DFT results

When Al$_{5}$PAs$_{3}$Sb (Cm) is calculated with r2SCAN+D3(BJ) (remark: doubtful: it includes the strain energy of another functional's geometry), the heat of formation is -0.5 eV atom⁻¹. When ordered Ba$_{0.75}$Sr$_{0.25}$Te (Pm$\bar{3}$m) is calculated with PBEsol, the heat of formation is -1.8 eV atom⁻¹. When ordered In$_{0.375}$Ga$_{0.125}$Al$_{0.5}$ (Pm) is calculated with PET-OMat-S (machine-learned potential), the heat of formation is 0.1 eV atom⁻¹. When an isolated sheet of InS (P6$_{3}$/mmc) (1-layer) is calculated with LDA (remark: doubtful: it includes the strain energy of another functional's geometry), the heat of formation is -0.6 eV atom⁻¹. When CrMoB$_{4}$ (R$\bar{3}$m) is calculated with PBE, the heat of formation is -0.4 eV atom⁻¹. We ran WC on BiTaK$_{2}$O$_{6}$ (Fm$\bar{3}$m) and found that its heat of formation is -2.0 eV atom⁻¹. We ran r2SCAN on Mg6SeSTe4 (C2/m) (remark: doubtful: it includes the strain energy of another functional's geometry) and found that its heat of formation is -1.1 eV atom⁻¹. We ran r2SCAN on Sr2TiSnO6 (I4/m) and found that its heat of formation is -3.0 eV atom⁻¹. When Ca2MgCdN2I2 (Cmm2) is calculated with PBEsol, the heat of formation is -0.8 eV atom⁻¹. We ran PBEsol on Nb$_{2}$Zr$_{2}$Hf$_{2}$C$_{3}$N$_{3}$ (Pm) and found that its heat of formation is -1.4 eV atom⁻¹. When ordered InTe$_{0.5}$Se$_{0.5}$ (Cm) is calculated with PBE+D3 (remark: doubtful: it includes the strain energy of another functional's geometry), the heat of formation is -0.4 eV atom⁻¹. We ran SevenNet-l3i5 (machine-learned potential) on SrBa$_{3}$Li$_{2}$Na$_{2}$H$_{12}$ (P$\bar{4}$m2) and found that its heat of formation is -0.4 eV atom⁻¹.